{"formula": "*SiI2OCH(CH3)2 → *SiIOCH(CH3)2 + *I on C54-TiSi2(111) (Si-terminated)", "xc": "optB88-vdW//rev-vdW-DF2", "remark": "not checked against measurements", "ΔE_r (each adsorbed species calculated separately) [eV]": 0.02}
{"formula": "surface reaction OCHNCHC(O)O_ads → CHNCHO_ads + CO2_ads over Cu(111)", "xc": "optB88-vdW//rev-vdW-DF2", "remark": "not checked against measurements", "ΔE_r (each adsorbed species calculated separately) [eV]": 0.50}